{"compound": "InScN2", "space_group": "P-3m1", "system": "P-3m1 order with 25% unlike pairs", "method": "DFT-PBEsol", "energy relative to the P-3m1 order with 50% unlike pairs [meV/atom]": -9.718}